First-principles data

crystal, space group, system, method, remark, result
amorphous Al₂O₃/amorphous Si₃N₄ heterostructure, -, O atom (bonded to 2 Si at 1.70 to 1.78 Å and 1 Al at 1.98 Å; 0.7 Å into the amorphous Si3N4 from the interface) in a stack, HSE06, one small model of the interface, ground-state IAO charge of O -0.83 e
Cu, Fm-3m, "cleavage through a sheet of interstitial O in the (111) plane, 4.52 O per nm² or 1 per 4 primitive cells of the plane, neutral cell, cut between atomic planes 2.06 Å apart", RPBE on rescaled r2SCAN geometries, not checked against measurements, "change in relaxed work of separation per O atom (bulk-to-surface segregation energy, negative if embrittling) -1.82 eV; relative change in relaxed work of separation with respect to the pure crystal -56.2 %; relaxed cleavage energy (sum over both faces) 0.974 J m⁻²"
a-Al₂O₃ (7.2 OH/nm²), -, "C atom (in C2H2; bonded to H and C, and to O of the surface) of reacted C2H2 (turned into C2H3O (with OH from the slab, on Al)), adsorbate coverage of 0.90 per nm²", r2SCAN on r2SCAN+rVV10 geometries, "one small patch, and a learned potential made the glass; the surface is metastable, as it has a lower form; other products may be lower", "atoms-in-molecules (AIM) charge on C in the ground state 0.20 e; final-state Bader charge of C, including the core-hole charge -0.60 e; Bader electron gain ΔN of the adsorbate in response to core ionization (overestimates the transferred charge) 0.66"
gaseous SeH(vinyl), -, name: hydrido(vinyl)selenium, r2SCAN-D4//ωB97X-D3(BJ), not checked against measurements; the ion is at best metastable, adiabatic electron affinity -0.58 eV; anion VDE 1.20 eV